Computed values

| Crystal | System | Theory | Remark | Co 2p3/2 core-electron binding energy (CEBE) from E_F on a scale anchored to one measured line [eV] |
|---|---|---|---|---|
| clean Co(0001) surface | surface Co atom (bonded to 9 Co, and to F of the adsorbate; 0.1 Å above the adsorbate-free surface's top heavy atom; one of 7 alike) beside reacted SF6 (split into F4S (on Co) and 2 × F (on Co)), adsorbate coverage of 1.19 per nm² | RPBE ΔSCF on r²SCAN+rVV10 geometries | its lab check passed, but had no case like this; its calibration, in a metal, may not carry over; other products may be lower; about the mean of a spin-split line | 778.10 |
| clean CoSi2(111) surface with Si–Co–Si trilayer termination | surface Co atom (bonded to 7 Si, and to S of the adsorbate; 0.5 Å below the adsorbate-free surface's top heavy atom) beside reacted H2S (split into SH (on Co and Si) and H (on Co)), adsorbate coverage of 0.91 per nm² | PBEsol ΔSCF on r²SCAN+rVV10 geometries | its lab check passed, but had no case like this; its calibration, in a metal, may not carry over; other products may be lower | 778.43 |